zinc-blende indium phosphide, -1.2% (001) biaxial strain | RPBE | hole mass (harmonic mean over directions) 0.146 m_e [experiment: unstrained InP (F-43m): hole mass = 0.56 m_e (300 K)]
HfGeSi2O8 (Pmmm) | r2SCAN meta-GGA | hole mass (harmonic mean over directions) 1.692 m_e
MgP2S6Sn, 2D sheet, +1.6% in-plane biaxial strain | GLLB-SC | hole mass (harmonic mean over directions) 0.926 m_e
HfO8Ti3 (Pm), +1% (001) biaxial strain | SCAN | hole mass (harmonic mean over directions) 3.008 m_e
LaLuNb2O8 (I-4) | AM05 (remark: doubtful) | hole mass (harmonic mean over directions) 1.899 m_e
boron phosphide (P-6m2), -1% (0001) biaxial strain | rev-vdW-DF2 (remark: doubtful: the k-points may have missed a band edge, or a crossing of bands) | hole mass (harmonic mean over directions) 0.213 m_e
AgNaNb2O6 (R3) | mBJ (remark: doubtful) | hole mass (harmonic mean over directions) 2.750 m_e
SrAl2ZrO6 (P4/mmm) | DFT (PBEsol) | hole mass (harmonic mean over directions) 0.781 m_e
Ba2ZrTiO6 (P4/mmm), -1.5% uniaxial strain along [110] | DFT (PBEsol) (remark: doubtful) | hole mass (harmonic mean over directions) 1.243 m_e
S3Se5Sn4 (Cm), +1% (100) biaxial strain | PBEsol+D3(BJ) (remark: doubtful) | hole mass (harmonic mean over directions) 0.757 m_e
Al2AsGa2P3 (Amm2) | SCAN | hole mass (harmonic mean over directions) 0.263 m_e
SnS2 (I-42d), +1.2% shear strain between [001] and [110] | DFT-LDA | hole mass (harmonic mean over directions) 0.418 m_e | energy relative to the unstrained cell 0.233 meV/atom | shear stress 0.247 GPa
MgS3Se2Zn4 (R3m), -1.6% (0001) biaxial strain | vdW-DF-cx | hole mass (harmonic mean over directions) 0.371 m_e | energy relative to the unstrained cell 4.051 meV/atom | mean in-plane stress, positive in tension -2.053 GPa
aluminum niobate (Imm2), +2% (001) biaxial strain | DFT (PBE) (remark: doubtful) | hole mass (harmonic mean over directions) 1.714 m_e
CdCs2O3Zn (Pc), +3% (100) biaxial strain | DFT (PBEsol) (remark: doubtful) | hole mass (harmonic mean over directions) 1.807 m_e
C4HfSi3 (P3m1) | mBJ | hole mass (harmonic mean over directions) 0.510 m_e